* triclinic SnAg2BaTeS3 (space group P1, No. 1): r2SCAN refractive index for light polarized at θ = 80° from z and φ = −149° from x 2.470, refractive index for light polarized at θ = 62° from z and φ = 116° from x 2.636, refractive index for light polarized at θ = 30° from z and φ = −42° from x 2.758
* tetragonal Zn2CdMgSe4 (space group I-42m, No. 121): r2SCAN ordinary refractive index 2.402, refractive index nc (E ∥ c) 2.400
* tetragonal AlPO4 (space group I-4, No. 82): r2SCAN ordinary refractive index 1.445, refractive index nc (E ∥ c) 1.448; vs lab value: AlPO4 (berlinite, P3121): refractive index 1.529 (at 589 nm, along c); AlPO4 (rhombohedral): refractive index 1.5247 (single crystal, at 589 nm, in the basal plane, 298 K)
* orthorhombic Al2InN3 (space group Cmc2_1, No. 36): r2SCAN refractive index for light polarized along the a axis 2.230, index of refraction for b-polarized light 2.236, refractive index nc (E ∥ c) 2.277
* Ga2TeSe2 (space group I41md): r2SCAN ordinary refractive index 2.568, refractive index nc (E ∥ c) 2.478